RPBE//r2SCAN+rVV10 predicts that the etch step (*O)2SiF2 + HF(g) + NH3(g) → (*O)SiF3 + *OH + NH3(g) (HF breaking the Si-O back bond, with NH3 as the proton's relay; once the site has reacted with 1 HF) on a-SiO2 surface at a coverage of 4.1 F nm⁻² (central Si with r(Si–F) = 1.56, 1.57 Å and r(Si–O) = 1.60, 1.60 Å before reaction, scissile bond 1.60 Å, A_cell = 1.45 nm²) (remark: not checked against measurements; one patch of a glass that a learned potential made; one site of one small amorphous model; the surface is metastable, as it has a lower form) has a combined adsorption energy E_ads of both molecules in the pre-reaction complex (negative if favourable) of -0.41 eV, a reaction energy from separated reactants to separated products of -0.23 eV, a ΔE (separated reactants → adsorbed products) of -0.40 eV and a desorption energy of the gas-phase product of 0.17 eV.